Computed values

With DFT (r2SCAN), we obtain for the lead aluminum tantalum oxide Pb₂AlTaO₆ in P4/mmm, no. 123 (-1% biaxial strain parallel to (001)) an orientationally averaged effective hole mass (harmonic average) of 0.530 m₀, a ΔE vs. the undeformed cell of 3.363 meV per atom and a mean in-plane normal stress in the tension-positive convention of -4.047 GPa.
With PBEsol+D3, we obtain for ordered Ga₀.₇₅Al₀.₂₅P in Amm2, no. 38 an orientationally averaged effective hole mass (harmonic average) of 0.223 m₀.
With DFT (LDA), we obtain for Cs₆OCl₄ in R-3c, no. 167 (uniaxial strain ε = +1% along [0001]) an orientationally averaged effective hole mass (harmonic average) of 4.971 m₀.
With DFT (PBE), we obtain for delafossite CuTaN₂ (-1.6% biaxial strain parallel to (10-10)) an orientationally averaged effective hole mass (harmonic average) of 0.321 m₀, a ΔE vs. the undeformed cell of 10.67 meV per atom and a mean in-plane normal stress in the tension-positive convention of -8.072 GPa.
Calculations on ordered Mg₀.₅Zn₀.₅O in P-4m2, no. 115 (under biaxial strain of +2.4% in the (001) plane, other dimensions fixed) with GLLB-SC yield an orientationally averaged effective hole mass (harmonic average) of 1.158 m₀.
With DFT (PBEsol), we obtain for GeHfO₄ in P2₁/m, no. 11 (uniaxial strain ε = +1.5% along [100]) (remark: doubtful: the cell may not be fully relaxed) an orientationally averaged effective hole mass (harmonic average) of 3.008 m₀, a ΔE vs. the undeformed cell of 0.385 meV per atom and a longitudinal stress in uniaxial tension (+) or compression (−) of 0.184 GPa.
Calculations on cubic HfO₂ with DFT (r2SCAN) yield an orientationally averaged effective hole mass (harmonic average) of 0.713 m₀.
With AM05, we obtain for the copper indium aluminum oxide Cu₃In₂AlO₆ in C2/m, no. 12 (under an applied pressure of 12 GPa) (remark: doubtful) an orientationally averaged effective hole mass (harmonic average) of 2.075 m₀.